With rMS-RPBEl, we obtain for Yb2Eu2Bi2O (I4/mmm) (remark: 4f moments left out) a net magnetic moment μ of 2.00 Bohr magnetons per atom.
Calculations on Co3Ni (P-6m2) (ε_biax = +1% in the (0001) plane, all other strains zero) with WC yield a net magnetic moment μ of 1.39 Bohr magnetons per atom.
Calculations on CoCuAuNi2 (P4mm) (under biaxial strain of +0.8% in the (001) plane) with hybrid DFT (HSE06) yield a net magnetic moment μ of 0.78 Bohr magnetons per atom.
With hybrid DFT (HSE06), we obtain for Cu2CoSiSe4 (Pmn21) (remark: not the ground state) a net magnetic moment μ of 0.37 Bohr magnetons per atom.
Calculations on Sr2Ni4Si3 (I-4m2) (cell parameters taken from Sr2Pt4Si3) with DFT-PBEsol yield a net magnetic moment μ of 0.08 Bohr magnetons per atom.
Calculations on K2BaIrO4 (I-4m2) (under biaxial strain of -1% in the (001) plane) with DFT-PBEsol yield a net magnetic moment μ of 0.00 Bohr magnetons per atom.
With LDA+U, we obtain for double perovskite Ba2MnWO6 (remark: not the ground state) a net magnetic moment μ of 0.50 Bohr magnetons per atom.
Calculations on CoPt7 (Fm-3m) (under biaxial strain of -1% in the (001) plane) with hybrid DFT (HSE06) (remark: doubtful) yield a net magnetic moment μ of 0.61 Bohr magnetons per atom.
With DFT (r2SCAN), we obtain for Nd2CuO4 (I4/mmm) a net magnetic moment μ of 0.82 Bohr magnetons per atom.
With hybrid DFT (HSE06), we obtain for MgV5O12 (C2) (+1% strain applied along the [100] axis) a net magnetic moment μ of 0.17 Bohr magnetons per atom.
With r2SCAN+rVV10, we obtain for NiTa2Cl12 (P-1) (-2.4% uniaxial strain along [100]) a net magnetic moment μ of 0.13 Bohr magnetons per atom.
Calculations on TiCo4Ge3 (I4/mmm) (under biaxial strain of +1.2% in the (001) plane) with DFT (r2SCAN) yield a net magnetic moment μ of 0.48 Bohr magnetons per atom.